Formula; Case; Theory; Remark; Result
amorphous SiO2 with 4.1 OH per nm²; reaction O-H* + AlMe2(OiPr) → O-AlMe(OiPr)* + CH4 (first ligand exchange), 1.45 nm² cell; ωB97M-V//r²SCAN+rVV10; "not checked against measurements; one patch of a glass that a learned potential made; the reference surface relaxed to a lower form"; "ΔE_ads before reaction (negative if bound) -1.75 eV; energy change on going from the separated reactants to the separated products -3.08 eV; energy of reaction from isolated reactants to adsorbed products, before any product desorbs -2.35 eV"
Si(100)-(2×1):H with one H on each dimer atom; "etch step (*Si)2(*SiH)SiF + HF(g) → (*Si)2SiF2 + *SiH2 (HF breaking the Si-Si dimer bond; biaxially strained by -2%), 1.14 nm² cell"; RPBE//r²SCAN+rVV10; not checked against measurements; "adsorption energy of the reactant in the initial state, negative when bound -0.05 eV; energy change from the separated reactants to the product -0.87 eV"